DFT results

Within r²SCAN, orthorhombic palladium indium antimonide (Pd$_3$InSb$_2$) [Cmcm, No. 63] is found to have a states at the Fermi level per eV per atom of its element (Pd 4d) of 0.27, a states at the Fermi level per eV per atom of its element (In 5s) of 0.090, a states at the Fermi level per eV per atom of its element (In 5p) of 0.30, a states at the Fermi level per eV per atom of its element (Sb 5s) of 0.059 and a states at the Fermi level per eV per atom of its element (Sb 5p) of 0.44.